* one H atom captured in an O vacancy in a-InGaZnO_x (In:Ga:Zn = 3:1:1), no. of sampled sites that can trap electrons: 20, Fermi level position: CBM: DD-PBE0 (remark: a learned potential made the glass; not checked against measurements) share of sites whose stable charge is +1 100 %
* bare Ru(0001), reaction [C6H17N2Si]* + Hf(MeCp)2Me(OMe) → Me* + [C6H17N2Si]Hf(MeCp)2(OMe)* (Hf(MeCp)2Me(OMe) = methoxo(methyl)bis(methylcyclopentadienyl)hafnium) at a full inhibitor layer of bis(dimethylamino)dimethylsilane (bound by SiMe2(NMe2)2 → SiC6H17N2* + ½ H2; 1.9 per nm²), 1.57 nm² cell: r2SCAN+rVV10 (remark: an unconfirmed saddle) Bader charge of the reacting Ru atom at the transition state 0.06 e, Bader charge of the reacting N atom at the transition state -1.43 e, Bader charge of the reacting Hf atom at the transition state 2.30 e, Bader charge of the reacting C atom at the transition state -0.46 e
* gas-phase reaction SnEt2 → SnEt + Et: ωB97M-V//PBE0-D3(BJ) bond dissociation enthalpy at 298 K 211.4 kJ/mol, Gibbs energy of reaction at 298 K and 1 bar 157 kJ/mol, Gibbs energy of reaction at 500 K and 1 bar 118 kJ/mol, Gibbs energy of reaction at 700 K and 1 bar 79 kJ/mol
* magnesium- and silicon-codoped wurtzite AlN, with 8.33% and 8.33% of cation sites occupied, respectively, (0001)-oriented film at +2% biaxial strain, single Al40Mg4Si4N48 special quasirandom structure: PBEsol (remark: the same calculation in r2SCAN+rVV10 missed its lab check) electromechanical coupling kt² 13.6 %
* diamond cubic Si [Fd-3m], Al on Si's site next to B on Si's site, charge -1, spin 1/2, about C3v symmetry, nucleus: Si with 4 Si at 2.36 to 2.37 Å, 6.11 Å from the atom with the most spin, mean of 3 alike: HSE06 (remark: probably depends on the cell's size; the isotropic part lacks core polarization) principal ²⁹Si hyperfine value (smallest in size) -0.69 MHz, principal ²⁹Si hyperfine value (middle in size) -0.78 MHz, principal ²⁹Si hyperfine value (largest in size) -9.21 MHz
* platinum silicide (PtSi) [Pnma, #62], freestanding 0.9 nm (010) film, 5 ML, T = 300 K, I ∥ [100]: PBEsol on rescaled r2SCAN geometries (remark: not checked against measurements) ballistic conductance per width 4.59 G₀/nm, ballistic conductance per cross-sectional area 0.395 ×10¹⁵ S/m², ratio to the bulk's ballistic conductance per area 0.878, ratio to the bulk's conductivity (at the same constant relaxation time) 0.577
* Br2 + InCl2(NH2)(H2O) → NH2Br + InBrCl2(H2O) (in water), purely implicit solvation in pure water, undissociated molecules at 1 M: LC-ωPBE-D3(BJ)/SMD//B3LYP-D4 (remark: checked against only a few measurements) Gibbs energy of reaction at 25 °C -0.3 kJ/mol
* a-SiO2 slab with 4.1 surface OH per nm², reaction O-[C5H13O2Si]* + HfI4 → O-HfI3* + [C5H13O2Si]I at a full inhibitor layer of trimethoxy(propyl)silane (bound by Si(nPr)(OMe)3 + H* → SiC5H13O2* + CH4O; 2.8 per nm²), surface cell area 1.45 nm², p = 10 Pa: transition-state theory on r2SCAN+rVV10 (remark: not checked against measurements; a higher saddle may lie on the way; an unconfirmed saddle; one patch of a glass that a learned potential made; the separated products may be too high; the slab has a lower form; with estimated vibrations) log10 of the net rate per site in s⁻¹, ignoring competing reactions (150 °C) -30.0, log10 of the net rate per site in s⁻¹, ignoring competing reactions (250 °C) -24.5, log10 of the net rate per site in s⁻¹, ignoring competing reactions (350 °C) -20.7
* short-circuited metal-ferroelectric-metal capacitor of P4mm PbTiO3(001) with SrO-terminated SrRuO3(001) as the metal, 9 cation planes thick, ending in TiO2, cubic perovskite SrRuO3 strained to fit the film, abrupt single-domain model, polarity named as it started: spin-polarized r2SCAN+rVV10 on geometries relaxed without spin (remark: the same calculation in HSE06 missed its lab check; the film is so thin that its interfaces distort its middle; the film lost most of its polarization as it relaxed; sensitive to spin) electron barrier (interface that the polarization points away from) 0.64 eV, electron barrier (interface that the polarization points toward) 0.61 eV, hole barrier (interface that the polarization points away from) 1.18 eV, hole barrier (interface that the polarization points toward) 1.21 eV
* gas-phase dissociation SiMe3(acac) → SiMe2(acac) + CH3, acac: acetylacetonato: r2SCAN-D4//ωB97X-D3(BJ) (remark: not checked against measurements) bond dissociation energy at 0 K 1.52 eV
* pristine (010) facet of Pnma NiSi (smallest lattice constant b), C atom (bonded to 3 F and C; one of 2 alike) of intact adsorbed hexafluoroacetylacetone (enol), 0.89 nm⁻² coverage: RPBE ΔSCF on r2SCAN+rVV10 geometries (remark: its lab check passed, but had no case like this; the thin slab distorts; the surface is metastable, as it has a lower form) core-level C 1s binding energy (from the Fermi level, calibrated to one measured line) 291.59 eV
* gas-phase dissociative electron attachment e⁻ + Zr(vinyl)Cl3 → Zr(vinyl)Cl2⁻ (rearranged) + Cl: ωB97M-V//ωB97X-D3(BJ) (remark: not checked against measurements) thermochemical threshold energy at 0 K 2.58 eV
* c-indium(III) oxide, In-site Hg, most stable configuration of each charge state: DD-r2SCAN (remark: the supercell may bias an open shell's anisotropy; not checked against measurements) lowest principal value of the elastic dipole (positive if it expands the crystal) (charge 0) 2.6 eV, middle principal value of the elastic dipole (positive if it expands the crystal) (charge 0) 5.7 eV, highest principal value of the elastic dipole (positive if it expands the crystal) (charge 0) 6.7 eV
* electron-impact cracking of SiH(SiH3)2 gas to Si(SiH3)2⁺ + H + 2e⁻: r2SCAN-D4//ωB97X-D3(BJ) (remark: not checked against measurements) thermochemical threshold energy at 0 K 10.98 eV
* gallium(III) nitride (GaN), migration of the Ca_Ga–v_Ga pair, path: the lowest for long-range travel within one plane, charge -4: r2SCAN (remark: the pair may not be bound; a rival form or path lies close; not checked against measurements) migration volume (positive if pressure raises the barrier) -2.7 Å³, slope of the migration barrier with tensile biaxial strain in the (001) plane 38 meV/%, slope of the migration barrier with tensile strain under uniaxial stress along [100] (minimum over orientations) -70 meV/%, slope of the migration barrier with tensile strain under uniaxial stress along [100] (maximum over orientations) 120 meV/%
* clean Rh(111), N atom (bonded to 2 C, and to Rh of the surface) of intact adsorbed pyridine, 1.01 nm⁻² coverage: r2SCAN+rVV10 bond length N-C 1.39 Å, bond length N-Rh (to the surface) 2.09 Å, height above the adsorbate-free surface's top heavy atom 2.1 Å
* Rh(C2H5)F(ads) → Rh(C2H5)(ads) + F(ads) on RhAl(110) with mixed Al/Rh termination: optB88-vdW//rev-vdW-DF2 (remark: the same calculation in rev-vdW-DF2 missed its lab check) activation barrier from the adsorbed reactant 0.19 eV
* substitutional Ga at the Nb site 4.1 Å below the Si-terminated NbSi2(10-12) surface: RPBE on rescaled rev-vdW-DF2 geometries (remark: the same calculation in rev-vdW-DF2 missed its lab check on pure metals) substitution energy (Ga taken from gaseous GaH3 minus 3/2 H2, Nb returned to solid Nb) 2.64 eV
* gaseous Te(iPr)F, name: fluoro(isopropyl)tellurium: ωB97M-V//ωB97X-D3(BJ) Te 5p share of the extra electron's orbital in the relaxed anion 75 %, F 2p share of the extra electron's orbital in the relaxed anion 16 %, share of the extra electron's orbital in the relaxed anion that lies outside the free atoms' occupied shells 5 %, root-mean-square radius of the extra electron's orbital in the relaxed anion 1.9 Å
* the gas-phase reaction Al(acac)3 + H2O → Al(OH)(acac)2 + Hacac, acac: acetylacetonato: ωB97M-V (remark: not checked against measurements; the barrier from the reactants' complex may be much higher) activation enthalpy at 298 K (one step, from separated reactants) 84.5 kJ/mol, Gibbs energy of activation at 298 K and 1 bar (one step, from separated reactants) 128 kJ/mol, Gibbs energy of activation at 500 K and 1 bar (one step, from separated reactants) 158 kJ/mol, Gibbs energy of activation at 700 K and 1 bar (one step, from separated reactants) 189 kJ/mol, activation entropy at 298 K and 1 bar (one step, from separated reactants) -144 J/(mol K)
* aluminum nitride (AlN) [P63mc, #186], B4 structure, tensile axis ∥ [2-1-10], uniaxial stress state: r2SCAN true tensile stress (at 1% tensile strain) 3.43 GPa, true tensile stress (at 2.5% tensile strain) 8.24 GPa, true tensile stress (at 5% tensile strain) 15.5 GPa, true tensile stress (at 7.5% tensile strain) 21.8 GPa, true tensile stress (at 10% tensile strain) 27.4 GPa, true tensile stress (at 12.5% tensile strain) 31.9 GPa
* single gas-phase pair of neutral Ti and Sn atoms, lowest electronic state found, unrestricted calculation: scalar-relativistic LDA (remark: unlike r2SCAN's) net number of unpaired spins (2 Å apart) 2, net number of unpaired spins (2.2 Å apart) 0.00
* (2×1)-reconstructed Si0.5Ge0.5(100) surface with one H bonded to each dimer atom and 3.3 HF per nm² added afterward, recoil ejection of SiF3 from the surface, 1.22 nm² cell, 0 K, one simulation of a 4.517 eV kick along the outward normal to the whole SiF3 unit, which is anchored by 1 Si-Ge bond and whose Si sits 1.40 Å below the top atom: r2SCAN molecular dynamics kinetic energy of the SiF3 along the normal (at 16.3 fs) 3.98 eV, kinetic energy of the SiF3 along the normal (at 34.3 fs) 3.03 eV, kinetic energy of the SiF3 along the normal (at 55.3 fs) 2.09 eV, kinetic energy of the SiF3 along the normal (at 80.8 fs) 1.28 eV, kinetic energy of the SiF3 along the normal (at 115.3 fs) 0.65 eV, kinetic energy of the SiF3 along the normal (at 164.8 fs) 0.33 eV
* oxygen vacancy (V_O) in low-density amorphous InGaZnO4 (ρ = 5.53 g/cm³), realization no. 5 of the 168-atom cell: r2SCAN + transition-state theory (remark: a learned potential made the glass; not checked against measurements; corrected for the glass's own relaxation) activation energy of the defect's diffusivity (charge +2, 100 to 400 °C) 1.38 eV, log10 of the diffusivity's Arrhenius prefactor in cm²/s (charge +2, 100 to 400 °C) -1.5